DFT results

## MnPt4Ni5 in P4/m
SevenNet-l3i5 (machine-learned potential) results
lowest zone-centre optic mode frequency (negative when imaginary): 82.10 cm-1

## VPd in Pnma
MEAM (force field) results
lowest zone-centre optic mode frequency (negative when imaginary): 78.94 cm-1